Calculated properties

Crystal  Theory  Remark  Result
tetragonal Ti5Si4(100)/hexagonal CdBr2(0001) [4H polytype] stack  r²SCAN+rVV10  this method failed a lab check: work of separation  work of separation W_sep 1.01 J/m²
hexagonal CdSe(11-20) on a tetragonal Ba4Sb2O(101) substrate  r²SCAN+rVV10 with HSE06 band edges  -  valence band offset Ev(CdSe) − Ev(Ba4Sb2O) -1.55 eV; conduction band offset Ec(CdSe) − Ec(Ba4Sb2O) -1.05 eV